DFT results

| Formula | Symmetry | Functional | Result |
|---|---|---|---|
| trigonal Nb3 Se4 Te2 | P3m1 | r2SCAN+rVV10 | Se 4p electron count per atom (filled states) 4.3; Se 4p-band center vs. E_F (occupied states) -3.05 eV |
| AgIn2Po3At | Cm | r2SCAN+rVV10 | Ag 4d electron count per atom (filled states) 9.9; centre of gravity of the occupied Ag 4d states with respect to the top of the valence band -3.98 eV; In 5s electron count per atom (filled states) 1.2; centre of gravity of the occupied In 5s states with respect to the top of the valence band -5.82 eV; In 5p electron count per atom (filled states) 1.7; centre of gravity of the occupied In 5p states with respect to the top of the valence band -4.20 eV |
| Gd6CoTe2 | P-62m | r2SCAN+rVV10 | Gd 5d electron count per atom (filled states) 2.3; Gd 5d-band center vs. E_F (occupied states) -1.87 eV; Gd 4f electron count per atom (filled states) 7.0; Gd 4f-band center vs. E_F (occupied states) -5.63 eV; Co 3d electron count per atom (filled states) 7.8; Co 3d-band center vs. E_F (occupied states) -1.86 eV |
| tetragonal Co2 Mg1 Nb2 | P4/mbm | r2SCAN meta-GGA | Nb 4d electron count per atom (filled states) 4.6; Nb 4d-band center vs. E_F (occupied states) -2.50 eV; Co 3d electron count per atom (filled states) 7.8; Co 3d-band center vs. E_F (occupied states) -2.29 eV |
| hexagonal Ge1 Hf2 N1 | P6_3/mmc | r2SCAN meta-GGA | Hf 5d electron count per atom (filled states) 2.8; Hf 5d-band center vs. E_F (occupied states) -3.58 eV; Ge 4s electron count per atom (filled states) 1.4; Ge 4s-band center vs. E_F (occupied states) -9.17 eV; Ge 4p electron count per atom (filled states) 2.8; Ge 4p-band center vs. E_F (occupied states) -3.44 eV |
| BaAu3Sn | I4mm | r2SCAN meta-GGA | Sn 5p electron count per atom (filled states) 3.3; Sn 5p-band center vs. E_F (occupied states) -3.00 eV |
| La2AgAu | Pmn21 | r2SCAN meta-GGA | La 5d electron count per atom (filled states) 2.2; La 5d-band center vs. E_F (occupied states) -1.88 eV; La 4f electron count per atom (filled states) 0.1; La 4f-band center vs. E_F (occupied states) -2.00 eV; Ag 4d electron count per atom (filled states) 9.7; Ag 4d-band center vs. E_F (occupied states) -5.38 eV |
| In5GaBi2 | Pbam | r2SCAN+rVV10 | Ga 4p electron count per atom (filled states) 1.8; Bi 6s electron count per atom (filled states) 1.8; Bi 6s-band center vs. E_F (occupied states) -10.65 eV; Bi 6p electron count per atom (filled states) 2.9; Bi 6p-band center vs. E_F (occupied states) -3.00 eV |
| tetragonal Au1 Co1 Ta2 | P4mm | r2SCAN meta-GGA | Ta 5d electron count per atom (filled states) 4.0; Ta 5d-band center vs. E_F (occupied states) -2.71 eV; Co 3d electron count per atom (filled states) 7.9; Co 3d-band center vs. E_F (occupied states) -2.01 eV; Au 5d electron count per atom (filled states) 9.5; Au 5d-band center vs. E_F (occupied states) -5.79 eV |
| monoclinic Bi1 Eu1 N1 O5 | Cm | r2SCAN meta-GGA | Bi 6p electron count per atom (filled states) 1.4; Bi 6p-band center vs. E_F (occupied states) -5.40 eV; N 2p electron count per atom (filled states) 1.9; N 2p-band center vs. E_F (occupied states) -10.82 eV; O 2p electron count per atom (filled states) 4.5; O 2p-band center vs. E_F (occupied states) -5.36 eV |
| orthorhombic Bi1 In1 O3 | Pnma | r2SCAN meta-GGA | Bi 6s electron count per atom (filled states) 1.7; centre of gravity of the occupied Bi 6s states with respect to the top of the valence band -8.15 eV; Bi 6p electron count per atom (filled states) 1.3; centre of gravity of the occupied Bi 6p states with respect to the top of the valence band -3.59 eV; In 5s electron count per atom (filled states) 0.6; centre of gravity of the occupied In 5s states with respect to the top of the valence band -5.45 eV |
| tetragonal Ba8 Cu1 O24 W3 Y4 | I4/mmm | r2SCAN+U | Ba 5p electron count per atom (filled states) 5.9; centre of gravity of the occupied Ba 5p states with respect to the top of the valence band -12.21 eV; Y 4d electron count per atom (filled states) 1.3; centre of gravity of the occupied Y 4d states with respect to the top of the valence band -3.71 eV; Cu 3d electron count per atom (filled states) 9.2; centre of gravity of the occupied Cu 3d states with respect to the top of the valence band -3.38 eV |
| hexagonal La4 Mn1 O1 S6 | P6_3mc | r2SCAN meta-GGA | La 5d electron count per atom (filled states) 1.6; centre of gravity of the occupied La 5d states with respect to the top of the valence band -3.16 eV; La 4f electron count per atom (filled states) 0.2; centre of gravity of the occupied La 4f states with respect to the top of the valence band -1.92 eV; Mn 3d electron count per atom (filled states) 5.3; centre of gravity of the occupied Mn 3d states with respect to the top of the valence band -2.72 eV |
| orthorhombic Ge3 Ni2 Y2 | Cmcm | r2SCAN meta-GGA | Y 4d electron count per atom (filled states) 2.3; Y 4d-band center vs. E_F (occupied states) -2.77 eV; Ni 3d electron count per atom (filled states) 8.9; Ni 3d-band center vs. E_F (occupied states) -1.92 eV; Ge 4s electron count per atom (filled states) 1.3; Ge 4s-band center vs. E_F (occupied states) -9.16 eV |
| KF·4H2O | P21/c | r2SCAN+rVV10 | F 2p electron count per atom (filled states) 5.7; centre of gravity of the occupied F 2p states with respect to the top of the valence band -1.85 eV |
| tetragonal Ag4 Cu1 F6 | P4/mnc | r2SCAN+U | Ag 4d electron count per atom (filled states) 9.9; centre of gravity of the occupied Ag 4d states with respect to the top of the valence band -0.96 eV; Cu 3d electron count per atom (filled states) 9.1; centre of gravity of the occupied Cu 3d states with respect to the top of the valence band -3.69 eV; F 2p electron count per atom (filled states) 5.7; centre of gravity of the occupied F 2p states with respect to the top of the valence band -3.55 eV |
| cubic Cr4 Pt1 W1 | F-43m | r2SCAN meta-GGA | W 5d electron count per atom (filled states) 5.0; W 5d-band center vs. E_F (occupied states) -2.48 eV; Cr 3d electron count per atom (filled states) 5.2; Cr 3d-band center vs. E_F (occupied states) -2.30 eV; Pt 5d electron count per atom (filled states) 8.8; Pt 5d-band center vs. E_F (occupied states) -4.34 eV |
| hexagonal Sc5 Si3 | P6_3/mcm | r2SCAN meta-GGA | Sc 3d electron count per atom (filled states) 1.8; Sc 3d-band center vs. E_F (occupied states) -1.66 eV; Si 3p electron count per atom (filled states) 3.4; Si 3p-band center vs. E_F (occupied states) -2.38 eV |
| orthorhombic Cu1 Nb1 Sn1 | Pnma | r2SCAN meta-GGA | Nb 4d electron count per atom (filled states) 4.5; Nb 4d-band center vs. E_F (occupied states) -2.22 eV; Cu 3d electron count per atom (filled states) 9.7; Cu 3d-band center vs. E_F (occupied states) -3.93 eV; Sn 5s electron count per atom (filled states) 1.3; Sn 5s-band center vs. E_F (occupied states) -8.62 eV |
| monoclinic MnBr2·2H2O | C2/m | r2SCAN+U+rVV10 | Br 4p electron count per atom (filled states) 5.6; centre of gravity of the occupied Br 4p states with respect to the top of the valence band -1.81 eV |
| monoclinic C18H12Cl4 | P2_1/c | r2SCAN+rVV10 | C 2p electron count per atom (filled states) 3.0; H 1s electron count per atom (filled states) 0.7; centre of gravity of the occupied H 1s states with respect to the top of the valence band -6.53 eV; Cl 3p electron count per atom (filled states) 5.1; centre of gravity of the occupied Cl 3p states with respect to the top of the valence band -4.14 eV |
| Li2MnV(PO4)2(OH)2 | P-1 | r2SCAN+U | P 3p electron count per atom (filled states) 1.0; centre of gravity of the occupied P 3p states with respect to the top of the valence band -6.51 eV; O 2p electron count per atom (filled states) 5.1; centre of gravity of the occupied O 2p states with respect to the top of the valence band -4.32 eV |
| monoclinic Al1 Ru1 Ti6 | C2/m | r2SCAN meta-GGA | Ti 3d electron count per atom (filled states) 2.9; Ti 3d-band center vs. E_F (occupied states) -1.44 eV; Ru 4d electron count per atom (filled states) 7.4; Ru 4d-band center vs. E_F (occupied states) -3.04 eV; Al 3p electron count per atom (filled states) 2.6; Al 3p-band center vs. E_F (occupied states) -2.80 eV |
| orthorhombic C10H8N2O5 | Ima2 | r2SCAN+rVV10 | C 2p electron count per atom (filled states) 2.3; centre of gravity of the occupied C 2p states with respect to the top of the valence band -6.13 eV; H 1s electron count per atom (filled states) 0.5; centre of gravity of the occupied H 1s states with respect to the top of the valence band -7.70 eV; O 2p electron count per atom (filled states) 4.7; centre of gravity of the occupied O 2p states with respect to the top of the valence band -4.53 eV |